crystal & symmetry & system & functional & result & expt. \\
\hline
B1 hafnium carbide & - & - & DFT (r2SCAN) & unit cell dimension a 4.634 angstrom; ρ_calc 12.71 g cm⁻³; average nearest-neighbor distance 2.317 angstrom; avg. distance from C to its 6 NNs 2.317 angstrom & a = 4.63 Å (fcc, pyrolytic deposit), density 12.6 g/cm³ (theoretical density) \\
Al6Ag5 & C2/m & - & DFT (r2SCAN) & unit cell dimension a 9.333 angstrom; b 2.882 angstrom; unit-cell parameter c 13.43 angstrom & - \\
ZnSb2Te & R3m & Br replacing Te (BrTe), substituted fraction x = 1/7 & r2SCAN+D3(BJ) & unit cell dimension a 4.208 angstrom; unit-cell parameter c 24.45 angstrom; avg. dopant–NN distance (3 neighbors) 2.615 angstrom; volume change per atom 0.644 % & - \\
Zr5Ge4 & P6_3/mcm & Mo replacing Zr (MoZr) (8-fold site), substituted fraction x = 1/20 & DFT (r2SCAN) & unit cell dimension a 8.303 angstrom; unit-cell parameter c 5.675 angstrom; avg. dopant–NN distance (8 neighbors) 2.859 angstrom; volume change per atom -1.312 % & - \\